Crystal, Space group, Case, Method, Mean electron effective mass [electron masses]
delafossite CuAlO2, R-3m, -1.6% biaxial strain in the (0001) plane, WC, 0.64
ordered Sn0.25Si0.75O2, "P3, no. 143", "(0001) plane strained biaxially by +3%, remaining dimensions unchanged", GGA-PBEsol, 0.77